DFT results

Calculations on N on O's site with added H near the interface of amorphous HfO2 on amorphous In2O3 (2.3 Å into the amorphous In2O3 from interface 1) with DFT (r2SCAN) (remark: one site in one model; a metastable level in HSE06; the glass itself may hold the carrier; the passivant doesn't stay bonded at the defect; includes a wider rearrangement of the stack; its depth differs with its charge; the same calculation in HSE06 missed its lab check) yield a trap energy E_T − E_V for the +2/+1 transition, with respect to the a-In2O3 valence band of 0.92 eV.